Simulation summary

Formula	Case	Method	Remark	Result
gas-phase dissociation BHEt2 → BEt2 + H	-	PBE0-D3(BJ)//ωB97X-D3(BJ)	not checked against measurements	bond dissociation energy (BDE) at 0 K 4.21 eV
a 4-atom Al cluster on bare GaAs(110)	unreacted with the surface	rev-vdW-DF2	the same calculation in r2SCAN+rVV10 missed its lab check; may include a change of the surface itself; the flat form isn't level	energy of the heaped or upright form less the flat-lying form 0.09 eV